According to r²SCAN, a freestanding (110) thin film (t = 1.6 nm) of Ta2Si (ditantalum silicide) (I4/mcm) (15-atomic-layer slab, both surfaces Ta-terminated, unrelaxed spacing of 0.75 Å to the subsurface Si layer, T = 300 K, transport along [1-1-1]) (remark: not checked against measurements) has a ballistic conductance per unit width at E − EF = -0.2 eV of 10.8 G₀/nm, a ballistic conductance per unit width at E − EF = -0.1 eV of 11.8 G₀/nm, a ballistic conductance per unit width at E − EF = +0.1 eV of 8.59 G₀/nm and a ballistic conductance per unit width at E − EF = +0.2 eV of 8.75 G₀/nm. According to PBEsol + non-self-consistent spin-orbit coupling on rescaled r2SCAN geometries, a free-standing 1.89 nm thick (001) film of Pt2Si (I4/mmm) (13 atomic layers, both faces Si-terminated, 300 K, current along [110]) (remark: not checked against measurements) has a ballistic conductance per unit width of 10.6 G₀/nm, a ballistic conductance per unit area of 0.437 ×10¹⁵ S/m², an area-normalized ballistic conductance relative to bulk of 0.849 and a conductivity normalised by its bulk value at the same constant τ of 0.495. At the PBEsol on rescaled r2SCAN geometries level, a freestanding (0001) thin film (t = 2.23 nm) of Re (rhenium) (P63/mmc) (at 300 K, for charge transport in the [11-20] direction in a slab of 10 atomic planes) (remark: not checked against measurements) shows a ballistic conductance per unit width at E − EF = -0.2 eV of 38.6 G₀/nm, a ballistic conductance per unit width at E − EF = -0.1 eV of 33.8 G₀/nm, a ballistic conductance per unit width at E − EF = +0.1 eV of 29.6 G₀/nm and a ballistic conductance per unit width at E − EF = +0.2 eV of 28.5 G₀/nm. According to RPBE on rescaled r2SCAN geometries, a freestanding (0001) thin film (t = 1.47 nm) of Ta2N (ditantalum nitride) (P-3m1) (9-atomic-layer slab, both surfaces Ta-terminated, unrelaxed spacing of 1.26 Å to the subsurface N layer, T = 300 K, transport along [11-20]) (remark: not checked against measurements) has a ballistic conductance per unit width of 9.09 G₀/nm, a ballistic conductance per unit area of 0.475 ×10¹⁵ S/m², an area-normalized ballistic conductance relative to bulk of 0.699 and a conductivity normalised by its bulk value at the same constant τ of 0.522. According to RPBE on rescaled r2SCAN geometries, a free-standing 2.99 nm thick (0001) film of Ru (P63/mmc) (14 atomic layers, with 7.9 F atoms/nm² adsorbed in an ordered layer on the top face, 300 K, current along [1-100]) (remark: not checked against measurements) has a ballistic conductance per unit width of 53.2 G₀/nm, a ballistic conductance per unit area of 1.37 ×10¹⁵ S/m², an area-normalized ballistic conductance relative to bulk of 0.989, a conductivity normalised by its bulk value at the same constant τ of 0.814 and a ballistic conductance ratio G/G_clean (same crystallographic direction) of 0.944. According to r²SCAN, a freestanding (101) thin film (t = 1.88 nm) of Al3Hf (I4/mmm) (D0₂₂ structure, 21 atomic layers, Al-terminated on both faces with the cut 0.90 Å above the next Al layer, 300 K, current along [1-1-1]) (remark: not checked against measurements; partly reconstructed from the ideal cut) has a ballistic conductance per unit width at E − EF = -0.2 eV of 10.6 G₀/nm, a ballistic conductance per unit width at E − EF = -0.1 eV of 10.0 G₀/nm, a ballistic conductance per unit width at E − EF = +0.1 eV of 8.27 G₀/nm and a ballistic conductance per unit width at E − EF = +0.2 eV of 7.69 G₀/nm. According to PBEsol on rescaled r2SCAN geometries, a freestanding (110) thin film (t = 0.63 nm) of PtAl2 (platinum dialuminide) (Fm-3m) (at 300 K, for charge transport in the [001] direction in a slab of 3 atomic planes) (remark: not checked against measurements) has a ballistic conductance per unit width of 7.14 G₀/nm, a ballistic conductance per unit area of 0.885 ×10¹⁵ S/m², an area-normalized ballistic conductance relative to bulk of 0.959 and a conductivity normalised by its bulk value at the same constant τ of 0.674. At the RPBE on rescaled r2SCAN geometries level, a freestanding (100) thin film (t = 0.69 nm) of NbAs (niobium arsenide) (I41md) (4 atomic planes, ordered array of 2.4 F adatoms per nm² on the upper surface, at 300 K, current flow in the [001] direction) (remark: not checked against measurements; a slightly lower magnetic state may exist) shows a ballistic conductance per unit width of 1.75 G₀/nm, a ballistic conductance per unit area of 0.193 ×10¹⁵ S/m², an area-normalized ballistic conductance relative to bulk of 8.74 and a conductivity normalised by its bulk value at the same constant τ of 6.89.